In3O8ScSr2 [R-3m, rhombohedral] | MACE-MPA-0 (machine-learned potential) (remark: without LO-TO splitting) | maximum zone-center phonon frequency (no LO-TO splitting) 561 1/cm
AuCuPd6 [P2/m, monoclinic] | PET-OMat-S (machine-learned potential) (remark: without LO-TO splitting) | maximum zone-center phonon frequency (no LO-TO splitting) 221 1/cm